DFT results

[the study of a defect (r2SCAN+rVV10, against HSE06's band edges, with one trapped carrier's self-interaction removed)] KTlCS3 (Cc), B on C's site: defect formation energy at mid-gap under the most favorable growth conditions = -0.35 eV
[derived from a search for surface states (r2SCAN)] ordered Cd0.125Zn0.875Se (F-43m): surface band gap as a percentage of the bulk gap at the semi-local level = 100 %
[DFT-PBEsol] Hf3Mg2 (P-3m1): heat of formation = 0.05 eV per atom
[r2SCAN+rVV10] Hg3CdIn3Ga3Sn4P14 (C2): heat of formation = -0.20 eV per atom